- c-BP, under uniaxial strain of -0.5% in the [111] direction: PBE+D3(BJ) lowest optical phonon frequency at Γ (imaginary shown as negative) 822.7 cm-1, mean high-frequency relative permittivity 9.181; vs expt.: unstrained BP (F-43m): electronic permittivity 7.8 (300 K)
- Hf1 N2 Ti2 Zr1 (space group P2<sub>1</sub>): GGA-PBE shortest center-to-vertex distance in the Hf coordination polyhedron 2.229 angstrom, maximum distance from Hf to its first-shell neighbors 2.236 angstrom
- SrPbTi2S6 (space group P4/mmm), at 2 GPa: GGA-PBEsol lattice parameter a 4.673 angstrom, c-axis lattice parameter 9.359 angstrom, crystallographic density D<sub>x</sub> 4.737 g/cm³, mean nearest-neighbor separation 2.530 angstrom, shortest center-to-vertex distance in the Pb coordination polyhedron 3.294 angstrom, maximum distance from Pb to its first-shell neighbors 3.304 angstrom
- C1 Si1 Ti2 (space group Pmm2), under biaxial strain of +2.4% in the (001) plane: GGA-PBEsol cell volume per atom 13.7 Å^3/atom
- ZB GaAs, +4.5% strain along [110], no Poisson relaxation: MACE-MPA-0 (machine-learned potential) lowest optical phonon frequency at Γ (imaginary shown as negative) 227.2 cm-1
- B1 Ga2 N3 (space group R3): GGA-PBEsol electron effective mass 0.33 m₀
- As1 In3 N1 P1 (space group P3m1): GGA-PBE density of states within about 0.2 eV of the Fermi energy 0.119 states/eV per atom
- HfMoP2 (space group Imm2): GGA-PBE density of states within about 0.2 eV of the Fermi energy 0.199 states/eV per atom, ⟨v<sub>F</sub>⟩ 2.949 10⁵ m/s
- Mo1 S4 V1 (space group P-6m2), constrained to the TaMoS<sub>4</sub> lattice: DFT-LDA net magnetization 0.09 Bohr magnetons per atom
- CdZnFe4O8 (space group Pmmn): r²SCAN net magnetization 0.00 Bohr magnetons per atom
- As2 Se2 Sn1 Ti1 (space group Imm2): GGA-PBE density of states within about 0.2 eV of the Fermi energy 0.692 states/eV per atom
- Ga1 In1 Sb2 (space group P3m1), under biaxial strain of +2% in the (0001) plane: CHGNet 0.3.0 (machine-learned potential) lowest optical phonon frequency at Γ (imaginary shown as negative) 29.64 cm-1